Simulation summary

monoclinic In2ThI6 (P2_1/c) by HSE06 hybrid DFT → calculated bandgap 2.96 eV